| Formula | Symmetry | System | Functional | Remark | Result |
|---|---|---|---|---|---|
| bare (10-10) facet of hexagonal wurtzite ZnO | - | surface Zn atom (bonded to 3 O, and to Cl of the adsorbate; 0.1 Å above the adsorbate-free surface's top heavy atom) beside reacted SiMe3Cl (split into C3H9Si (on O) and Cl (on Zn)), areal coverage of 0.75 per square nanometer | HSE06 ΔSCF on r²SCAN+rVV10 geometries | its lab check passed, but had no case like this; its calibration, in a metal, may not carry over; other products may be lower | Zn 2p3/2 core ionization energy (relative to the vacuum level of the surface with no adsorbate, calibrated using one experimental peak) 1027.22 eV |
| gaseous ZrMeCl3 | - | name: trichloro(methyl)zirconium | binary-encounter-Bethe (BEB) theory on G0W0 levels//ωB97X-D3(BJ) | not checked against measurements | σ_max (total electron-impact ionization) 17.6 Å²; electron energy at the ionization cross section maximum 70 eV |
| Hf1 O4 Si1 | I41/amd | B substituting for Si neighboring La substituting for Hf, charge state 0, Cs symmetry | RPBE at r²SCAN's lattice | - | average distance between the defect B atom and 2 neighboring O atoms 1.382 Å |
| β-Si3N4 | P63/m | Ge on Si's site next to Ge on Si's site, net spin 0 μB at charge 0 and 1 μB at charge -1 | r2SCAN | one charge is never the lowest (negative U); the pair isn't bound at some charges | generalised configuration coordinate offset ΔQ between the 0 and -1 charge states 2.70 amu^½ Å; maximum ionic displacement between the 0 and -1 charge states 0.26 Å |